Simulation summary

Compound & System & Theory & Remark & Result \\
\hline
SiO2 on Si(001) under 1.5% biaxial compression & Si atom (bonded to 4 Si at 2.31 to 2.34 Å; 4.4 Å from the defect's centre; 7.7 Å into the Si from the interface) at interstitial H (charge -1; 9.0 Å into the Si from the interface) in a stack & r²SCAN ΔSCF on HSE06 geometries & atoms' shifts narrowly missed their lab check; one small model of the interface; the frozen core made Si's shifts 12% too large in test molecules & ΔBE(Si 2p) vs. the interior mean of defect-free Si -0.36 eV \\
amorphous Si3N4 film surface with NH2 and NH site densities of 4.3 and 4.3 nm⁻², respectively & reaction Ru(dmbd)(CO)3 → Ru(dmbd)(CO)2* + CO (Ru(dmbd)(CO)3 = tricarbonyl(2,3-dimethylbutadiene)ruthenium) at a full inhibitor layer of acetic acid (bound by AcOH + NH2* → C2H3O2* + NH3; 4.3 per nm²), less one molecule per cell,, 1.16 nm² surface unit cell & ωB97M-V//r²SCAN+rVV10 & not checked against measurements; its edge-sharing tetrahedra may be unusually reactive; one patch of a glass that a learned potential made; the separated products may be too high; the slab has a lower form & reaction energy between isolated reactants and isolated products 0.23 eV \\
Si3H8* → SiH3SiH2* + SiH3* on Si-terminated NbSi2(10-12) & - & rev-vdW-DF2 & this method missed its lab check; it probably has a faster way to split; no saddle was found on the path & barrier along the proposed path, relative to the adsorbed reactant 0.00 eV; apparent barrier along the proposed path, referenced to the gas-phase reactant -1.53 eV \\
Ru(cyclo[CH2CHCHCHCHCH])(cymene) adsorbed on Ru(0001) & cymene: p-cymene & rev-vdW-DF2 & - & net QTAIM charge on the adsorbate -0.90 e; work function change upon adsorption at one adsorbate per 1.59 nm² -1.42 eV; largest harmonic frequency of the adsorbed species 3074 1/cm \\